Computed values

triclinic TlHS$_4$ in #2 / r²SCAN+rVV10 / average volume per atom: 24 A^3/atom
tetragonal Rb$_2$MgSnS$_4$ in #82 / r²SCAN+rVV10 / average volume per atom: 29 A^3/atom